Calculated properties

HSE gives CdSe (110) [F-43m]/CuI (110) [F-43m] (remark: not checked against measurements) a hole barrier from CdSe into CuI of -0.80 eV and an electron barrier from CuI into CdSe of -1.96 eV.
r2SCAN+rVV10 with HSE06 band edges predicts that CaTe (100) [Fm-3m]/ZnTe (110) [F-43m] has a hole barrier from CaTe into ZnTe of -0.01 eV and an electron barrier from ZnTe into CaTe of -0.02 eV.
r2SCAN+rVV10 with HSE06 band edges predicts that LaLuO3 (100) [Pnma]/GaAs (110) [F-43m] has a hole barrier from LaLuO3 into GaAs of -2.73 eV and an electron barrier from GaAs into LaLuO3 of 2.52 eV.
r2SCAN+rVV10 with dielectric-dependent hybrid r2SCAN band edges gives P-4m2 InGaP2(100) [zincblende (110)] on P-4m2 AlInAs2(100) [zincblende (110)] (remark: not checked against measurements) a hole barrier from InGaP2 into AlInAs2 of -0.20 eV and an electron barrier from AlInAs2 into InGaP2 of 0.10 eV.
HSE gives Ga2AsP (112) [P-4m2] [zincblende (110)]/CuInSe2 (110) [I-42d], coincidence cell 2 (remark: not checked against measurements) a hole barrier from Ga2AsP into CuInSe2 of -0.07 eV and an electron barrier from CuInSe2 into Ga2AsP of 0.96 eV.
r2SCAN+rVV10 with HSE06 band edges predicts that I41/a BaMoO4(101) on P2/c InTaO4(010) has a hole barrier from BaMoO4 into InTaO4 of -0.39 eV and an electron barrier from InTaO4 into BaMoO4 of -0.23 eV.
HSE predicts that BeTe (110) [F-43m]/GaAs (110) [F-43m] has a hole barrier from BeTe into GaAs of -0.20 eV.
r2SCAN+rVV10 with HSE06 band edges gives Na3P (10-11) [P6_3/mmc]/AgGaTe2 (103) [I-42d] a hole barrier from Na3P into AgGaTe2 of -0.06 eV and an electron barrier from AgGaTe2 into Na3P of 0.04 eV.